First-principles data

* reaction chd* → cyclo[CH2CHCHCHCHCH]* + H* on Mo(110) precovered with 1.7 PhEt per nm², 1.75 nm² cell, PhEt: ethylbenzene, chd: 1,3-cyclohexadiene: r²SCAN+rVV10//rev-vdW-DF2 (remark: the same calculation in rev-vdW-DF2 missed its lab check on clean surfaces' barriers; the layer rearranges into a higher form than its reference, and a lower one may exist; the search may have missed a lower arrangement of the layer) forward barrier E_a,fwd, referenced to the adsorbed reactant 0.35 eV
* the reaction Ni(CH2CHCH2)2* → Ni(CH2CHCH2)(CH2CHCH)* + H* on Al/Ni-terminated NiAl(110) precovered with 10.7 H per nm², 0.94 nm² cell: rev-vdW-DF2 (remark: this method missed its lab check on clean surfaces' barriers; the layer rearranges into a higher form than its reference, and a lower one may exist) forward barrier E_a,fwd, referenced to the adsorbed reactant 1.36 eV, energy of the activated complex relative to the reactant in the gas phase 0.58 eV, ΔE_a,app (covered − clean), with gas-phase reference states 0.90 eV
* reaction Rh(acac)(cod)* → Rh(cyclo[CH2CH2CHCHCH2CHCHCH])(acac)* + H* on Rh(111) precovered with 23.5 B per nm², 1.57 nm² cell, acac: acetylacetonate, cod: 1,5-cyclooctadiene: r²SCAN+rVV10//rev-vdW-DF2 (remark: the same calculation in rev-vdW-DF2 missed its lab check on clean surfaces' barriers; the surface itself rearranges; an adsorbed state may be short-lived; the layer has a lower arrangement that the search missed; the search may have missed a lower arrangement of the layer; the slab's lower magnetic state isn't used) forward barrier E_a,fwd, referenced to the adsorbed reactant 1.92 eV
* splitting of surface-bound RhCl3 into surface-bound RhCl2 and Cl on the Al/Rh-terminated (110) face of RhAl already carrying 3.0 CH3CH(CH2)CH3 adsorbates per square nanometer, surface cell area 1.01 nm²: rev-vdW-DF2 (remark: this method missed its lab check on clean surfaces' barriers; the layer rearranges into a higher form than its reference, and a lower one may exist; an adsorbed state may be short-lived; it may split as it lands) forward barrier E_a,fwd, referenced to the adsorbed reactant 0.19 eV
* RuO(CH2CHCHCH2)* fragmentation step giving RuO* + CH2CHCHCH2* on an Ru(10-15) slab: r²SCAN+rVV10//rev-vdW-DF2 (remark: the same calculation in rev-vdW-DF2 missed its lab check; a bond is so stretched that an adsorbate may be little more than its pieces) forward barrier E_a,fwd, referenced to the adsorbed reactant 0.32 eV
* reaction Ta(NH2)Cp(CO)2* → TaCp(NH)(CO)2* + H* on N-terminated ε-TaN(10-11): RPBE//rev-vdW-DF2 forward barrier E_a,fwd, referenced to the adsorbed reactant 0.57 eV
* the reaction Si2H6* → 2 SiH3* on Si-terminated C54-TiSi2(111) precovered with 3.9 (Cp) per nm², 1.82 nm² cell: r²SCAN+rVV10//rev-vdW-DF2 (remark: the same calculation in rev-vdW-DF2 missed its lab check on clean surfaces' barriers; the layer has a lower arrangement that the search missed) forward barrier E_a,fwd, referenced to the adsorbed reactant 1.29 eV, energy of the activated complex relative to the reactant in the gas phase 0.93 eV
* elementary step Ir(acac)(CO)* → Ir(CO)* + acac* over Ir(100), acac: acetylacetonate: RPBE//rev-vdW-DF2 (remark: the saddle is mainly another motion than the bond's breaking) forward barrier E_a,fwd, referenced to the adsorbed reactant 0.57 eV
* CH3NCH2* → CH3NCH* + H* on the Si-terminated Mo5Si3(110) surface: rev-vdW-DF2 (remark: this method missed its lab check; the barrier may be too low, as DFT didn't follow the whole path) forward barrier E_a,fwd, referenced to the adsorbed reactant 1.14 eV, energy of the activated complex relative to the reactant in the gas phase -1.15 eV
* reaction Si2Cl6* → SiCl2SiCl3* + Cl* on Si-terminated CoSi2(111) precovered with 2.7 Me-amd per nm², 1.49 nm² cell, Me-amd: N,N'-dimethylacetamidinate: r²SCAN+rVV10//rev-vdW-DF2 (remark: the same calculation in rev-vdW-DF2 missed its lab check on clean surfaces' barriers; the layer has a lower arrangement that the search missed; the barrier may be too low, as DFT didn't follow the whole path) forward barrier E_a,fwd, referenced to the adsorbed reactant 0.56 eV, energy of the activated complex relative to the reactant in the gas phase -0.06 eV
* surface reaction SiI2(a) → SiI(a) + I(a) on the Si termination of hexagonal MoSi2(10-11): rev-vdW-DF2 (remark: this method missed its lab check; the surface itself rearranges) forward barrier E_a,fwd, referenced to the adsorbed reactant 0.06 eV
* cleavage of one H atom from adsorbed CH3CCHC to form CH2CCHC* and H* on the Sc/Si termination of ScSi(010) (axes chosen so that c < a < b): r²SCAN+rVV10//rev-vdW-DF2 (remark: the same calculation in rev-vdW-DF2 missed its lab check) forward barrier E_a,fwd, referenced to the adsorbed reactant 1.26 eV
* dissociation of adsorbed H2 into 2 adsorbed H on Al/Sc-terminated Al3Sc(111) precovered with I at 6.0 atoms/nm², surface cell area 1.16 nm²: optB88-vdW//rev-vdW-DF2 (remark: the same calculation in rev-vdW-DF2 missed its lab check on clean surfaces' barriers) forward barrier E_a,fwd, referenced to the adsorbed reactant 0.53 eV, reverse barrier height, E_b,rev, from products at infinite separation on the surface 1.08 eV, energy of the activated complex relative to the reactant in the gas phase 0.47 eV
* CHCNH* → CHCN* + H* on Al/Cu-terminated η2-CuAl(001) (axes b < c < a): r²SCAN+rVV10//rev-vdW-DF2 (remark: the same calculation in rev-vdW-DF2 missed its lab check) forward barrier E_a,fwd, referenced to the adsorbed reactant 0.92 eV
* the reaction Al(CH3CH(CH2)CH3)Cl* → AlCl* + CH3CH(CH2)CH3* on Al/Cu-terminated θ-CuAl2(101): optB88-vdW//rev-vdW-DF2 (remark: the same calculation in rev-vdW-DF2 missed its lab check) forward barrier E_a,fwd, referenced to the adsorbed reactant 0.73 eV
* reaction Hf(CH3O)(MeCp)2(CH3)* → Hf(cyclo[C(CH2)CHCHCHCH])(CH3O)(MeCp)(CH3)* + H* on Si-terminated HfSi(210) (axes b < c < a): RPBE//rev-vdW-DF2 (remark: the reactant is unbound in this method, so this means little) forward barrier E_a,fwd, referenced to the adsorbed reactant 1.30 eV